formula, case, method, remark, s-orbital spin population in the atom's PAW sphere [electrons], atomic p spin population (PAW sphere) [electrons], d contribution to the atomic spin moment inside the PAW sphere [electrons]
amorphous In-Zn oxide (In:Zn = 1:5), "Zn atom (neighbours O at 1.93, 1.93 and 2.02 Å; nearest metal Zn at 2.74 Å; 1.94 Å from the defect) at an O vacancy (charge +1; the missing O was bonded to 4 Zn; nearest metals Zn at 1.9 Å, Zn at 1.9 Å, Zn at 2.0 Å, Zn at 2.1 Å and Zn at 3.5 Å)", LAK on r2SCAN geometries, a learned potential made the glass; it may ionize in a larger cell; this form is never the stable one in HSE06, 0.034, 0.042, 0.006